DFT results

Crystal & Symmetry & Theory & Result \\
\hline
SnSi2Se6 & C2/c & r²SCAN+rVV10 & nearest neighbours (Si–Se) 2.27 Å; nearest neighbours (Sn–Se) 2.55 Å \\
Ti2Si2O7 & C2/m & HSE06 & calculated band gap 3.2 eV \\
RbPaO3 & Pm-3m & r2SCAN & field gradient Vzz (Rb) 0.00 ×10²¹ V/m²; field gradient Vzz (Pa) 0.00 ×10²¹ V/m²; field gradient Vzz (O) 0.41 ×10²¹ V/m²; field gradient's asymmetry (O) 0.00; quadrupole coupling size (O) 0.252 MHz; highest NQR line (O) 0.075 MHz \\
Ag8Zn2In & C2/m & r2SCAN & field gradient Vzz (Zn) -1.08 ×10²¹ V/m²; field gradient's asymmetry (Zn) 0.65; quadrupole coupling size (Zn) 3.19 MHz; highest NQR line (Zn) 0.895 MHz; field gradient Vzz (In) -3.36 ×10²¹ V/m²; field gradient's asymmetry (In) 0.51 \\
Ce2SnAt2 & R-3m & r²SCAN+rVV10 & mean Bader basin volume (Ce) 24.5 Å³; mean Bader basin volume (Sn) 44.8 Å³; mean Bader basin volume (At) 54.1 Å³ \\
Sr2MgSn6 & P-3m1 & r2SCAN & interband ε2 (3 eV) 14; interband ε2 (5 eV) 4.5 \\
La4IrGe & P21/m & r2SCAN & states at the Fermi level 0.86 per eV per atom \\
CaAg2F12 & P-4m2 & r²SCAN+rVV10 & electron effective mass 1.40 electron masses \\